tetragonal Sc<sub>2</sub>ON (I4<sub>1</sub>/amd)
functional: PBEsol
bulk modulus: 203 GPa

hexagonal Ba<sub>7</sub>Ga<sub>3</sub> (P6<sub>3</sub>mc)
functional: r2SCAN+rVV10
energy of formation: -0.24 eV/atom

tetragonal Mg<sub>2</sub>ThO<sub>4</sub> (P4/nmm)
functional: r2SCAN+U
net moment: 0.00 μB/atom

rhombohedral ScTiN (R-3m), (10-17) face
functional: r2SCAN
surface energy: 1.49 J/m2

tetragonal CsSr<sub>3</sub>Ni<sub>8</sub>Ge<sub>2</sub>As<sub>6</sub> (P4/mmm)
functional: r2SCAN
energy of formation: -0.60 eV/atom

tetragonal copper aluminate (CuAl<sub>2</sub>O<sub>4</sub>) (I4<sub>1</sub>/amd), (110) face
functional: r2SCAN+U
ionization energy: 6.27 eV

YNb3O6 (P-62m)
functional: r2SCAN
net moment: 0.00 μB/atom

rhombohedral InSnO<sub>2</sub> (R-3m), (10-11) face
functional: RPBE
work function: 4.22 eV

tetragonal Sc<sub>5</sub>Pd<sub>4</sub>Pt<sub>5</sub>ZnSn<sub>4</sub> (I-4)
functional: r2SCAN
density: 10.62 g/cm³
energy above competing phases: 27 meV/atom
cohesive energy: 5.14 eV/atom
states at Fermi level: 0.47 per eV per atom

hexagonal MoSn<sub>2</sub> (P6<sub>2</sub>22)
functional: r2SCAN
density: 8.86 g/cm³
energy above competing phases: 61 meV/atom
cohesive energy: 3.99 eV/atom
states at Fermi level: 0.40 per eV per atom

tetragonal ThPt<sub>12</sub> (I4/mmm)
functional: PBEsol
bulk modulus: 240 GPa

hexagonal SrPt<sub>3</sub>Al<sub>2</sub> (P6/mmm)
functional: r2SCAN
net moment: 0.00 μB/atom

cubic Ac<sub>2</sub>FeAlO<sub>6</sub> (Fm-3m)
functional: r2SCAN
volume: 12.1 Å³/atom

tetragonal Sr<sub>2</sub>AlSi<sub>2</sub>O<sub>6</sub>N (P-42<sub>1</sub>m)
functional: r2SCAN
energy of formation: -3.04 eV/atom

trigonal Al<sub>2</sub>Ge<sub>2</sub>Te<sub>5</sub> (P-3m1), (0001) face
functional: r2SCAN+D4
surface energy: 0.09 J/m2

Re2BC (P-6m2)
functional: r2SCAN
calculated band gap: 0.00 eV

orthorhombic BiBO (BiB<sub>3</sub>O<sub>6</sub>) (Pca2<sub>1</sub>)
functional: HSE06
net moment: 0.00 μB/atom

rhombohedral AcFe<sub>9</sub>Si<sub>4</sub> (R-3m)
functional: r2SCAN
density: 7.29 g/cm³
energy above competing phases: 14 meV/atom
cohesive energy: 4.85 eV/atom
states at Fermi level: 0.75 per eV per atom

tetragonal LiZn<sub>2</sub>InS<sub>4</sub> (I-4), (110) face
functional: r2SCAN+rVV10
remark: may be polar
surface energy: 0.78 J/m2

K12Ti11WS30 (P1)
functional: r2SCANh
remark: the magnetic order is undecided
largest atomic moment: 0.80 μB
magnetisation: 0.02 T

Ba2Ca2LaFe5O13 (Ima2)
functional: r2SCAN+U
largest atomic moment: 3.87 μB
magnetisation: 0.00 T
lead of parallel spins over the best other order: -237 meV per magnetic atom

LaAcCoAlO6 (F-43m)
functional: r2SCAN
energy of formation: -3.07 eV/atom

triclinic AgV<sub>2</sub>O<sub>6</sub> (P-1)
functional: r2SCAN+U+rVV10
volume: 14.6 Å³/atom

monoclinic Hg<sub>3</sub>(BF<sub>4</sub>)<sub>2</sub>F<sub>4</sub> (C2/c)
functional: HSE06+D3
calculated least direct gap: 4.18 eV
calculated band gap with spin-orbit coupling: 3.56 eV
density: 5.62 g/cm³
energy above competing phases: -1 meV/atom